1. monoclinic Bi2SSb2Te5 (Cm, monoclinic), neutral missing Sb atom (site 2 of 2), supercell size: 30 atoms, reference: pure elements: r2SCAN+D3(BJ) formation energy E_f 2.07 eV
2. tetragonal Al2CO (I-42d, tetragonal), neutral He in an interstitial position, supercell size: 32 atoms, reference: pure elements: DFT-PBEsol formation energy E_f 2.20 eV
3. tetragonal NO2SrTa (I4cm, tetragonal), neutral missing O atom, supercell size: 40 atoms, reference: pure elements: SCAN (remark: doubtful: it includes the strain energy of another functional's geometry) formation energy E_f 6.62 eV
4. orthorhombic IrSiTa (Pnma, orthorhombic), neutral missing Ta atom, supercell size: 24 atoms, reference: pure elements: DFT-r2SCAN formation energy E_f 2.98 eV
5. cubic BRh6Sc2 (Fm-3m, cubic), neutral antisite Sc on the Rh sublattice, supercell size: 36 atoms, reference: pure elements: DFT-r2SCAN formation energy E_f -0.09 eV
6. triclinic FH4MnO5P (P-1, triclinic), neutral missing O atom (site 2 of 5), supercell size: 24 atoms, reference: pure elements: rVV10 formation energy E_f 4.23 eV
7. hexagonal Mg5Zn3 (P63/mcm, hexagonal), neutral H in an interstitial position, supercell size: 32 atoms, reference: pure elements: DFT-HSE06 (remark: doubtful: it includes the strain energy of another functional's geometry) formation energy E_f 0.28 eV
8. trigonal Fe2Si3 (P-3m1, trigonal), neutral antisite Si on the Fe sublattice, 30-site supercell, μ_Si at the Si-rich limit: DFT-PBEsol formation energy E_f 0.21 eV
9. monoclinic AsGa3In4P6 (Cm, monoclinic), neutral antisite Ga on the In sublattice (site 4 of 4), supercell size: 42 atoms, reference: pure elements: AM05 (remark: doubtful: it includes the strain energy of another functional's geometry) formation energy E_f -0.44 eV
10. hexagonal AlCu2Hf (P63/mmc, hexagonal), neutral antisite Al on the Hf sublattice, supercell size: 32 atoms, reference: pure elements: TM (remark: doubtful: it includes the strain energy of another functional's geometry) formation energy E_f 1.43 eV
11. monoclinic Cr3Mn3O8 (C2/m, monoclinic), neutral missing Mn atom (4-fold site), supercell size: 28 atoms, reference: pure elements: DFT-HSE06 (remark: not the ground state) formation energy E_f 4.46 eV
12. triclinic AuS2Sb (P-1, triclinic), neutral missing S atom (site 1 of 2), supercell size: 32 atoms, reference: pure elements: mBEEF (remark: doubtful: it includes the strain energy of another functional's geometry) formation energy E_f 1.27 eV